DFT results

## ordered Ge0.5Si0.5 (space group #166), temperature: 300, mass of: Si, mass: 7.0
Boltzmann equation in the hybrid HSE06, with Si's mass set to 7 results
proportion of lattice thermal conductivity due to interband phonon tunnelling at 300 K (Boltzmann transport, HSE06, modified mass for one element): 0.11 %
proportion of heat-carrying phonon scattering due to 4-phonon interactions at 300 K (Peierls-Boltzmann equation, HSE06 hybrid functional, one element assigned a different mass): 4.5 %
median mean free path for heat conduction at 300 K from the phonon Boltzmann equation with HSE06 and a modified mass for one element: 1536.7 nm
a-axis lattice thermal conductivity at 300 K (BTE, HSE06, atomic mass of one element modified): 122.96 W m⁻¹ K⁻¹
κ_ph,b (300 K, HSE06 BTE, modified mass for one atomic species): 122.96 W m⁻¹ K⁻¹
lattice thermal conductivity along the c axis at 300 K (BTE, HSE06) with the atomic mass of one element altered: 115.70 W m⁻¹ K⁻¹

## ordered Sr0.5Ca0.5S (space group #166), temperature: 300, mass of: Sr, mass: 40.1
Boltzmann equation in the hybrid HSE06, with Sr's mass set to 40.1 results
proportion of lattice thermal conductivity due to interband phonon tunnelling at 300 K (Boltzmann transport, HSE06, modified mass for one element): 1.13 %
proportion of heat-carrying phonon scattering due to 4-phonon interactions at 300 K (Peierls-Boltzmann equation, HSE06 hybrid functional, one element assigned a different mass): 18.5 %
median mean free path for heat conduction at 300 K from the phonon Boltzmann equation with HSE06 and a modified mass for one element: 32.9 nm
a-axis lattice thermal conductivity at 300 K (BTE, HSE06, atomic mass of one element modified): 16.56 W m⁻¹ K⁻¹
κ_ph,b (300 K, HSE06 BTE, modified mass for one atomic species): 16.56 W m⁻¹ K⁻¹
lattice thermal conductivity along the c axis at 300 K (BTE, HSE06) with the atomic mass of one element altered: 17.48 W m⁻¹ K⁻¹

## Al3Ge2Sb3 (space group #160), temperature: 300, mass of: Ge, mass: 122.0
Boltzmann equation in the hybrid HSE06, with Ge's mass set to 122 results
proportion of lattice thermal conductivity due to interband phonon tunnelling at 300 K (Boltzmann transport, HSE06, modified mass for one element): 0.70 %
proportion of heat-carrying phonon scattering due to 4-phonon interactions at 300 K (Peierls-Boltzmann equation, HSE06 hybrid functional, one element assigned a different mass): 12.8 %
median mean free path for heat conduction at 300 K from the phonon Boltzmann equation with HSE06 and a modified mass for one element: 136.2 nm
a-axis lattice thermal conductivity at 300 K (BTE, HSE06, atomic mass of one element modified): 25.67 W m⁻¹ K⁻¹
κ_ph,b (300 K, HSE06 BTE, modified mass for one atomic species): 25.67 W m⁻¹ K⁻¹
lattice thermal conductivity along the c axis at 300 K (BTE, HSE06) with the atomic mass of one element altered: 17.34 W m⁻¹ K⁻¹

## Ag4HgP12 (space group #14), temperature: 300, mass of: Hg, mass: 112.4
Boltzmann equation in the hybrid HSE06, with Hg's mass set to 112.4 results
proportion of lattice thermal conductivity due to interband phonon tunnelling at 300 K (Boltzmann transport, HSE06, modified mass for one element): 19.00 %
proportion of heat-carrying phonon scattering due to 4-phonon interactions at 300 K (Peierls-Boltzmann equation, HSE06 hybrid functional, one element assigned a different mass): 20.0 %
median mean free path for heat conduction at 300 K from the phonon Boltzmann equation with HSE06 and a modified mass for one element: 30.9 nm
a-axis lattice thermal conductivity at 300 K (BTE, HSE06, atomic mass of one element modified): 1.03 W m⁻¹ K⁻¹
κ_ph,b (300 K, HSE06 BTE, modified mass for one atomic species): 0.80 W m⁻¹ K⁻¹
lattice thermal conductivity along the c axis at 300 K (BTE, HSE06) with the atomic mass of one element altered: 1.02 W m⁻¹ K⁻¹

## MgSn(BO3)2 (space group #148), temperature: 300, grain: 20, mass of: Mg, mass: 118.7
Boltzmann equation in the hybrid HSE06, with Mg's mass set to 118.7 results
proportion of lattice thermal conductivity due to interband phonon tunnelling at 300 K (Boltzmann transport, HSE06, modified mass for one element): 1.72 %
proportion of heat-carrying phonon scattering due to 4-phonon interactions at 300 K (Peierls-Boltzmann equation, HSE06 hybrid functional, one element assigned a different mass): 5.4 %
median mean free path for heat conduction at 300 K from the phonon Boltzmann equation with HSE06 and a modified mass for one element: 55.8 nm
a-axis lattice thermal conductivity at 300 K (BTE, HSE06, atomic mass of one element modified): 12.49 W m⁻¹ K⁻¹
κ_ph,b (300 K, HSE06 BTE, modified mass for one atomic species): 12.49 W m⁻¹ K⁻¹
lattice thermal conductivity along the c axis at 300 K (BTE, HSE06) with the atomic mass of one element altered: 10.03 W m⁻¹ K⁻¹

## Mg2ZnV2O8 (space group #82), temperature: 300, mass of: Zn, mass: 24.3
Boltzmann equation in the hybrid HSE06, with Zn's mass set to 24.3 results
proportion of lattice thermal conductivity due to interband phonon tunnelling at 300 K (Boltzmann transport, HSE06, modified mass for one element): 61.48 %
proportion of heat-carrying phonon scattering due to 4-phonon interactions at 300 K (Peierls-Boltzmann equation, HSE06 hybrid functional, one element assigned a different mass): 17.8 %
median mean free path for heat conduction at 300 K from the phonon Boltzmann equation with HSE06 and a modified mass for one element: 4.1 nm
a-axis lattice thermal conductivity at 300 K (BTE, HSE06, atomic mass of one element modified): 1.85 W m⁻¹ K⁻¹
κ_ph,b (300 K, HSE06 BTE, modified mass for one atomic species): 1.85 W m⁻¹ K⁻¹
lattice thermal conductivity along the c axis at 300 K (BTE, HSE06) with the atomic mass of one element altered: 1.10 W m⁻¹ K⁻¹

## AgAlSi2As4 (space group #82), temperature: 300, grain: 50, mass of: Ag, mass: 300.0
Boltzmann equation in the hybrid HSE06, with Ag's mass set to 300 results
proportion of lattice thermal conductivity due to interband phonon tunnelling at 300 K (Boltzmann transport, HSE06, modified mass for one element): 0.89 %
proportion of heat-carrying phonon scattering due to 4-phonon interactions at 300 K (Peierls-Boltzmann equation, HSE06 hybrid functional, one element assigned a different mass): 13.5 %
median mean free path for heat conduction at 300 K from the phonon Boltzmann equation with HSE06 and a modified mass for one element: 196.1 nm
a-axis lattice thermal conductivity at 300 K (BTE, HSE06, atomic mass of one element modified): 9.17 W m⁻¹ K⁻¹
κ_ph,b (300 K, HSE06 BTE, modified mass for one atomic species): 9.17 W m⁻¹ K⁻¹
lattice thermal conductivity along the c axis at 300 K (BTE, HSE06) with the atomic mass of one element altered: 7.94 W m⁻¹ K⁻¹

## ReAl2Si (space group P42/mnm), temperature: 300, mass of: Re, mass: 72.0
Boltzmann equation in the hybrid HSE06, with Re's mass set to 72 results
proportion of lattice thermal conductivity due to interband phonon tunnelling at 300 K (Boltzmann transport, HSE06, modified mass for one element): 1.82 %
proportion of heat-carrying phonon scattering due to 4-phonon interactions at 300 K (Peierls-Boltzmann equation, HSE06 hybrid functional, one element assigned a different mass): 3.5 %
median mean free path for heat conduction at 300 K from the phonon Boltzmann equation with HSE06 and a modified mass for one element: 108.5 nm
a-axis lattice thermal conductivity at 300 K (BTE, HSE06, atomic mass of one element modified): 16.13 W m⁻¹ K⁻¹
κ_ph,b (300 K, HSE06 BTE, modified mass for one atomic species): 16.13 W m⁻¹ K⁻¹
lattice thermal conductivity along the c axis at 300 K (BTE, HSE06) with the atomic mass of one element altered: 13.69 W m⁻¹ K⁻¹